hydroxylated monoclinic HfO2(-111), with 2.3 terminal OH, 2.3 bridging OH and 2.3 H2O per nm², surface O atom (bonded to H and Hf, and to Ru of the adsorbate; accepting an H bond from O; level with the adsorbate-free surface's top heavy atom) beside intact adsorbed RuO4, coverage 0.76 per nm²; PBEsol ΔSCF on r²SCAN+rVV10 geometries (remark: its lab check passed, but had no case like this; a bond of the surface opens); BE(O 1s) relative to E_vac of the surface prior to adsorption (single-line experimental calibration) 536.50 eV; O 1s relative binding energy (substrate line set to zero) 1.62 eV
α-cristobalite SiO2(101) surface with 2.4 OSi(CH3)3 and 2.4 OH groups per nm², O atom (in a molecule with no bond to the surface; bonded to H and C; donating an H bond to O) of intact adsorbed CF3COOH, 0.61 nm⁻² coverage; PBEsol ΔSCF on r²SCAN+rVV10 geometries (remark: its lab check passed, but had no case like this; one of several forms of this termination; at best metastable, as a reacted form is lower); BE(O 1s) relative to E_vac of the surface prior to adsorption (single-line experimental calibration) 539.19 eV; O 1s relative binding energy (substrate line set to zero) 1.97 eV
amorphous Al2O3 with a surface OH density of 7.2 nm⁻², O atom (bonded to H and C; accepting an H bond from O, donating 2 H bonds to O) of intact adsorbed 2,2,6,6-tetramethyl-3,5-heptanedione (enol), 0.45 nm⁻² coverage; PBEsol ΔSCF on r²SCAN+rVV10 geometries (remark: its lab check passed, but had no case like this; one small patch, and a learned potential made the glass; the surface is metastable, as it has a lower form); BE(O 1s) relative to E_vac of the surface prior to adsorption (single-line experimental calibration) 538.86 eV; O 1s relative binding energy (substrate line set to zero) 2.82 eV